Simulation summary

## CaSb2 [P2_1/m], (010) slab, 10.7 Å thick
PBE results
mean NN distance: 3.030 Å
vertical distance between the film's topmost and bottommost nuclei: 8.896 Å
shortest interatomic distance d_min: 2.835 Å

## ZrO2 [P42/nmc], (100) surface, 3.6 Å film
PBEsol results
mean NN distance: 1.974 Å
vertical distance between the film's topmost and bottommost nuclei: 1.879 Å
shortest interatomic distance d_min: 1.974 Å

## TaSn3Se8 [C2/m], sheet, 2 monolayers
r2SCAN+D3(BJ) results
mean NN distance: 2.627 Å
thickness between the outermost atoms: 9.461 Å
mean interlayer distance: 6.202 Å

## cubic SrCl2, (111) slab, 12.0 Å thick
PBEsol results
remark: doubtful
mean NN distance: 2.990 Å
shortest interatomic distance d_min: 2.975 Å

## orthorhombic Cd2SnO4, (010) slab, 10.0 Å thick
PBEsol results
mean NN distance: 2.104 Å
vertical distance between the film's topmost and bottommost nuclei: 8.630 Å
shortest interatomic distance d_min: 2.042 Å

## ordered Ge0.5Sn0.5C [R3m], (11-20) slab, 5.1 Å thick
PBE results
mean NN distance: 1.747 Å
vertical distance between the film's topmost and bottommost nuclei: 4.345 Å
shortest interatomic distance d_min: 1.318 Å

## AlBNSb [R3m], (11-20) slab, 5.1 Å thick
PBEsol results
mean NN distance: 1.764 Å
vertical distance between the film's topmost and bottommost nuclei: 4.241 Å
shortest interatomic distance d_min: 1.401 Å

## InVSe4 [P2/m], sheet, 1-layer
PBE+D3(BJ) results
mean NN distance: 2.539 Å
thickness between the outermost atoms: 3.194 Å
unit-cell parameter a: 3.473 Å
b: 6.538 Å

## L12 MnPt3, (111) slab, 11.3 Å thick
PBE results
mean NN distance: 2.745 Å
vertical distance between the film's topmost and bottommost nuclei: 9.102 Å
shortest interatomic distance d_min: 2.721 Å

## B2 RhAl, (110) slab, 6.4 Å thick
PBE results
mean NN distance: 2.573 Å
vertical distance between the film's topmost and bottommost nuclei: 4.331 Å
shortest interatomic distance d_min: 2.538 Å

## MgCdZn2O4 [Amm2], (010) slab, 3.9 Å thick
PBEsol results
mean NN distance: 1.941 Å
vertical distance between the film's topmost and bottommost nuclei: 2.807 Å
shortest interatomic distance d_min: 1.915 Å

## ordered Ta0.5Nb0.5C [P4/mmm], (110) slab, 6.7 Å thick
PBEsol results
mean NN distance: 2.151 Å
vertical distance between the film's topmost and bottommost nuclei: 4.614 Å
shortest interatomic distance d_min: 2.070 Å

## MnPtSe4, sheet
PBE results
mean NN distance: 2.497 Å
thickness between the outermost atoms: 2.747 Å
unit-cell parameter a: 3.653 Å
b: 6.295 Å
mean separation ⟨d⟩ between selenium and its 3 closest neighbors: 2.511 Å

## HT-clinoenstatite MgSiO3, (001) slab, 9.9 Å thick
PBE results
mean NN distance: 1.695 Å
vertical distance between the film's topmost and bottommost nuclei: 8.458 Å
shortest interatomic distance d_min: 1.563 Å

## ZrTiN2 [R-3m], (11-20) surface, 6.2 Å film
LDA results
mean NN distance: 2.026 Å
vertical distance between the film's topmost and bottommost nuclei: 4.537 Å
shortest interatomic distance d_min: 1.940 Å

## TaVN2 [Imm2], (100) slab, 8.6 Å thick
PBE results
mean NN distance: 2.070 Å
vertical distance between the film's topmost and bottommost nuclei: 7.108 Å
shortest interatomic distance d_min: 1.968 Å